Simulation summary

Within r2SCAN+rVV10, As6S5 (space group P1) is found to have a volumetric mass density of 3.58 g/cm³, a formation energy with respect to competing phases of 29 meV/atom and a crystal binding energy relative to isolated atoms of 3.19 eV atom⁻¹. Within r2SCAN, Cu29Se16 (space group Pm) is found to have a formation enthalpy of -0.13 eV atom⁻¹. Within r2SCAN, the neutral O vacancy in BiSc2O2 (space group I4/mmm) (under oxygen-rich conditions) is found to have a ΔEf of 6.23 eV. H in an interstitial position in Ni5RuPt4 (space group Cmmm) was studied in r2SCAN, where its Eb of one added H atom equals -0.19 eV, its ΔV_rel(H_i) equals 1.3 Å^3, its H-induced change in net cell magnetic moment (one atom added) equals -1.22 μ_B and its net magnetic moment reduction caused by one added H atom equals 1.22 μ_B. brannerite-type ThTi2O6 was studied in HSE06, where its calculated band gap equals 4.68 eV. Within r2SCAN, NiRu3Sb8 (space group P2/m) is found to have a volume per atom of 21.4 Å³ per atom. ScGeTe3 (space group R-3) (start: r²SCAN, carriers: electrons) was studied in G0W0 from r2SCAN, with spin-orbit coupling where it matters, at 300 K, where its electron DOS effective mass (G0W0) equals 2.98 mₑ. Within r2SCAN+rVV10, LiTlAgInSe4 (space group I-4) is found to have a volume per atom of 27.2 Å³ per atom. Within r2SCAN, the (10-10) facet of ordered Cd0.25Zn0.75O (space group P6_3mc) is found to have an ionization potential of 5.54 eV. Within r2SCAN, CsCu2PaSe4 (space group P2/m) is found to have a volume per atom of 28.4 Å³ per atom. Al2V4O13 (space group C2/m) was studied in r2SCAN, where its formation enthalpy equals -2.70 eV atom⁻¹. Cd2ZnBeTe4 (space group I-4) was studied in PBEsol, where its magnetic moment equals 0.00 μB/atom. Within r2SCAN, MoFe6As4 (space group I4mm) is found to have a formation enthalpy of 0.04 eV atom⁻¹. Ta6Ni30Cu6TlTe6 (space group Cmmm) was studied in r2SCAN+rVV10, where its volumetric mass density equals 9.58 g/cm³, its crystal binding energy relative to isolated atoms equals 5.10 eV atom⁻¹ and its total DOS at the Fermi energy equals 0.273 per eV per atom. Within r2SCAN, NbV7S14 (space group P-3) is found to have a formation enthalpy of -1.11 eV atom⁻¹. ZnAl2S4 (space group Fd-3m) was studied in r2SCAN, where its formation enthalpy equals -1.20 eV atom⁻¹. Measurements on GeS (Pnma) find a band gap of 1.6 eV. Within HSE06, orthorhombic GeS is found to have a calculated band gap of 1.69 eV. Bi5Ir3Mo12O48 (space group R3) was studied in r2SCAN, where its formation enthalpy equals -1.80 eV atom⁻¹. Within r2SCAN, the (100) surface of Sr6Zr3O10S2 (space group P21/c) is found to have a surface energy γ of 0.38 J/m2. Within HSE06, Li2BaSrP2 (space group Pnnm) is found to have a volume per atom of 23.8 Å³ per atom. The (01-12) facet of AuInO2 (space group R-3m) was studied in r2SCAN+rVV10, where its ionization potential equals 5.18 eV. Within r2SCAN, RbZr4O2N3 (space group R-3m) is found to have a formation enthalpy of -2.22 eV atom⁻¹. Within HSE06, as a correction to r2SCAN+U+rVV10, the (110) facet of alpha-NiMoO4 (remark: about 1.2 eV less on a face of like energy) is found to have a HSE06 ionization potential of 8.62 eV and a HSE06 electron affinity of the most stable surface of 4.58 eV. MgZnBeTe3 (space group P3_1) was studied in r2SCAN+rVV10, where its modulus of elasticity in shear equals 23 GPa and its elastic modulus (E) equals 60 GPa. Within r2SCAN, Y3Si2 (space group R-3) is found to have a bulk modulus B of 67 GPa. Within r2SCAN+U, Na4Ni5Nb2O12 (space group P2) is found to have a largest local moment of 1.70 μ_B, a magnetization of 0.00 T and an energy gain of the FM state over the most stable alternative spin configuration of -14 meV per magnetic atom. Within r2SCAN+rVV10, InGaAs2 (space group I-42d) is found to have a bulk modulus B of 67 GPa. thortveitite-type Mg2As2O7 (space group C2/m) was studied in G0W0 from r2SCAN (with r2SCAN's spin-orbit coupling added), where its calculated minimum direct band gap (G0W0+SOC) equals 6.91 eV and its calculated energy difference between the lowest direct and fundamental quasiparticle gaps (G₀W₀ including spin–orbit coupling) equals 0.00 eV. Within r2SCANh, SnGe2O6 (space group C2/c) is found to have a calculated band gap of 4.11 eV. BeB12H12 (space group I4/mcm) was studied in r2SCAN, where its modulus of elasticity in shear equals 5 GPa and its elastic modulus (E) equals 12 GPa. Within HSE06, YInP2 (space group P3m1) is found to have a calculated smallest direct band-gap energy Eg,dir of 1.62 eV and a calculated energy gap including spin-orbit interaction of 1.31 eV. Zn30OTe24S5 (space group P1) was studied in HSEsol, where its formation enthalpy equals -0.63 eV atom⁻¹.